DFT results

Formula  Theory  Atomic volume [Å³ per atom]
B27 titanium monosilicide  DFT (r2SCAN)  14.8